crystal; space group; case; theory; remark; result
Ag1 Ni5 Te8; I-4m2, #119; neutral Ag-on-Ni antisite defect (Ag_Ni) (4-fold site), 28-atom supercell; optB86b-vdW; -; D(E) averaged from about 0.4 eV below to about 0.4 eV above EF 0.628 states/eV per atom
B6 Hf2 Sc1; P-31m, #162; neutral Sc-on-Hf antisite defect (Sc_Hf), 27-atom supercell; r²SCAN; doubtful; D(E) averaged from about 0.4 eV below to about 0.4 eV above EF 0.195 states/eV per atom
Ag4 Au1 Sn1; C2/m, #12; -; GGA-PBEsol; -; "D(E) averaged from about 0.4 eV below to about 0.4 eV above EF 0.280 states/eV per atom; mixing energy relative to Ag5Sn and Au5Sn in the C2/m structure -21.48 meV per atom"
Nb8 V1; I4/mmm, #139; neutral Nb vacancy (Vac_Nb) (14-fold site), 27-atom supercell; HSE; -; D(E) averaged from about 0.4 eV below to about 0.4 eV above EF 1.124 states/eV per atom
Mo1 N6 Sc5; C2/m, #12; -; HSEsol; -; D(E) averaged from about 0.4 eV below to about 0.4 eV above EF 0.308 states/eV per atom
As2 Fe1 Rh1 Sr1; I-4m2, #119; Sn replacing As (Sn_As), 25% Sn substitution; GGA-PBEsol; -; D(E) averaged from about 0.4 eV below to about 0.4 eV above EF 0.614 states/eV per atom
Sc3 Te1; Cmcm, #63; -; AM05; -; D(E) averaged from about 0.4 eV below to about 0.4 eV above EF 1.135 states/eV per atom
Au1 Ba8 Cu5 Zn2; Fmm2, #42; -; DFT-LDA; -; D(E) averaged from about 0.4 eV below to about 0.4 eV above EF 0.768 states/eV per atom